Simulation summary

Br$_2$Cl$_2$Li$_2$Zn (Cmmm) by HSE06 -> conduction-band effective mass 0.53 m0